We ran PET-OMat-S+D3(BJ) (machine-learned potential) on BiCuO2 in P63/mmc and found that its bulk modulus K is 107 GPa.
We ran r2SCAN+D3(BJ)-ATM on Li₂PdF₃Cl in Amm2, No. 38 (remark: without LO-TO splitting) and found that its ω_max(Γ) is 518 cm^-1.
When Ti₂RhN in R3̄m, No. 166 is calculated with PET-OMat-S (machine-learned potential), the volume per atom is 12.5 Å³/atom.
We ran DFT-PBEsol on HfPSe in Immm, No. 71 and found that its near-Fermi-level density of states (DOS, window half-width ≈ 0.2 eV) is 0.139 states/eV per atom, its VRH shear modulus G is 83.30 GPa, its Hill-averaged Young's modulus is 203.8 GPa, its Poisson's ratio (Hill) is 0.223, its aggregate compressional wave velocity V_P is 5.168 km/s and its isotropic aggregate V_S is 3.085 km/s.